orthorhombic InS, start: r²SCAN / GW (G0W0@r²SCAN) / calculated band gap 1.95 eV [experiment: band gap 2.07 eV (β, orthorhombic, indirect)]
MgCdSn2As4 (space group I-4), (100)-oriented surface / DFT-r2SCAN (remark: on (100), C next to Mg, H to As) / energy of CH4's fragments side by side in r2SCAN 1.12 eV
Na3AgSn2O6 (space group C2/m) / DFT-HSE06 / calculated band gap 2.40 eV
SrLaCl5 (space group C2/c), (100)-oriented surface, same facet, different termination / DFT-r2SCAN (remark: may be polar) / surface energy 0.56 J/m²
cinnabar (HgS) (space group P3221), Ag on Hg's site / the study of a defect (r²SCAN+rVV10, against HSE06's band edges, with one trapped carrier's self-interaction removed) / defect's formation energy in mid-gap, under the growth that favours it 0.38 eV
LaAlGe2O7 (space group P2_1/c) / DD-r²SCANH with spin-orbit coupling / excess of the least direct gap over the band gap by DD-r2SCANH 0.32 eV
alpha-quartz SiO2 (space group P3_221), without spin polarization / DFT-HSE06 / energy of formation -2.92 eV per atom [experiment: SiO2 (alpha, P3121): formation enthalpy -910.94 kJ/mol (298 K)]
Rb3InBi2 (space group Ibam), (010)-oriented surface / r²SCAN+rVV10 / ionization potential 2.57 eV
Zn2GaO2N (space group Cmc2_1) / DFT-r2SCAN / density 5.83 g/cm³ / energy above competing phases 5 meV/atom / cohesive energy 3.99 eV/atom
alpha-GaAsO4 (space group P3_121) / DFT-HSE06 / calculated band gap 5.44 eV
Sc2Te3 (space group Fddd) / derived from HSE06, and from the study of doping limits (r²SCAN+rVV10, against HSE06's band edges) / span between the two doping limits 1.57 eV
Ag3Hg2In3Te8 (space group P-4), F_i defect / a hydrogen-like model (on r²SCAN+rVV10's band mass) (remark: a hydrogen-like estimate) / defect's acceptor level, above the valence-band top 0.02 eV / defect's deepest level, from the nearer band edge 0.02 eV